compound; space group; case; theory; result; measured
MgZnSe2; R3m; -; GGA-PBEsol; long-wavelength refractive index (mean over directions) 2.451; -
Cs2AgSbCl6 double perovskite; Fm-3m; -; GGA-PBEsol; "long-wavelength refractive index (mean over directions) 2.201; birefringence (extraordinary less ordinary index) 0.000"; -
anatase O₂Ti; -; -; GGA-PBEsol; "long-wavelength refractive index (mean over directions) 2.591; birefringence (extraordinary less ordinary index) -0.113"; refractive index 2.55 (anatase, powder), size of the birefringence 0.073 (anatase, at 589 nm, uniaxial negative)
CaMg2As2; P-3m1; at 1 GPa; GGA-PBEsol; long-wavelength refractive index (mean over directions) 3.023; -
C; Fd-3m; -1% biaxial strain in the (001) plane; GGA-PBEsol; "long-wavelength refractive index (mean over directions) 2.418; birefringence (extraordinary less ordinary index) 0.029"; "unstrained C (diamond, Fd-3m): refractive index 2.417 (average index); unstrained C (graphite, P63/mmc): size of the birefringence 0.5 (single crystal)"
As₂Mg₂Sr; P-3m1; -; GGA-PBEsol; long-wavelength refractive index (mean over directions) 2.988; -
CdS₂Zn; P-4m2; -; GGA-PBEsol; long-wavelength refractive index (mean over directions) 2.505; -
AsCoZr; F-43m; -; GGA-PBEsol; "long-wavelength refractive index (mean over directions) 4.244; birefringence (extraordinary less ordinary index) 0.000"; -
3R-AlCuO₂; -; under 4 GPa pressure; GGA-PBEsol; "long-wavelength refractive index (mean over directions) 2.389; birefringence (extraordinary less ordinary index) -0.365"; -
GaAl2PAs2; Cm; -; GGA-PBEsol; long-wavelength refractive index (mean over directions) 3.182; -